DFT results

1. C4H4N8O2 (space group #14), at a pressure of 4.5 GPa: HSE06+D3(BJ) calculated Eg 3.26 eV